formula & space group & theory & optical dielectric constant (real part, 633 nm) & optical dielectric constant (imaginary part, 633 nm) \\
\hline
Zn$_2$Ga$_2$Sn & I4/mmm, No. 139 & DFT (r2SCAN) & -44 & 41 \\
Na$_5$CeO$_4$ & C2/m, No. 12 & r²SCAN+U & 2.7 & 2.6 \\
La$_2$PtCuGe$_2$ & P$\bar{6}$m2, No. 187 & DFT (r2SCAN) & -4.2 & 10 \\
Ni$_9$SnSi$_2$ & P4/mmm, No. 123 & DFT (r2SCAN) & -15 & 27 \\
ZrTi2Pd & P4/mmm & DFT (r2SCAN) & -8.1 & 22 \\
Ba2PtAu & Fm-3m & DFT (r2SCAN) & 9.9 & 6.6 \\
LaPd$_2$Bi & Pmmn, No. 59 & DFT (r2SCAN) & -0.92 & 14 \\
SrAuSn & P$\bar{6}$m2, No. 187 & DFT (r2SCAN) & 3.3 & 21 \\
Ti$_4$Fe$_5$Zn & P4/mmm, No. 123 & DFT (r2SCAN) & 4.2 & 16 \\
Sc$_2$GeTe & R3m, No. 160 & DFT (r2SCAN) & 8.7 & 11 \\
Ca$_4$YAg$_5$ & P4/mmm, No. 123 & DFT (r2SCAN) & -6.9 & 8.4 \\
Ca3Ir2Sn4 & C2/m & DFT (r2SCAN) & -0.91 & 13 \\